Calculated properties

Crystal & Symmetry & Case & Functional & Result \\
\hline
Cr6MnFe & P4/mmm & nickel at the iron position (Ni_Fe), 1-in-4 replacement & PET-OMat-S (machine-learned potential) & energy of substitution 0.3 eV \\
Zr8Cu2FeNi & P422 & - & LDA & calculated energy gap 0.0 eV \\